Computed values

HSE gives Al2 Fe1 N3 (No. 119) a computed E_g (direct) of 3.70 eV. HSE gives Mg2 O4 Si1 (No. 148) a computed E_g (direct) of 6.11 eV, a ρ of 2.68 g/cm³ and an energy relative to the most stable decomposition products of 22 meV per atom. Measurements on Mg2 O4 Si1 (forsterite, Pnma) find a density of 3.21 g/cm³ (given as specific gravity). Measurements on Mg2 O4 Si1 (forsterite, olivine, Pnma) find a band gap of 8.8 eV (approximate). HSE gives InGeAsS (R3m) a computed E_g (direct) of 1.43 eV. HSE06+D3 predicts that Ti3GeO8 (P-4m2) has a computed E_g (direct) of 4.03 eV, a ρ of 4.36 g/cm³ and an energy relative to the most stable decomposition products of 37 meV per atom.